DFT results

calcium monosilicide (CaSi) [#63], 0.2 at.% Si-rich; RPBE + transition-state theory with r2SCAN vibrations (remark: the same calculation in r2SCAN missed its lab check on diffusion in compounds; a lower path may exist); Arrhenius activation energy at 300 °C of the net-transport (not tracer) diffusivity of Ca (along c): 0.81 eV; log10 of the net-transport (not tracer) diffusivity of Ca in cm²/s at 100 °C (along c): -16.9; log10 of the net-transport (not tracer) diffusivity of Ca in cm²/s at 300 °C (along c): -13.1; log10 of the net-transport (not tracer) diffusivity of Ca in cm²/s at 400 °C (along c): -12.0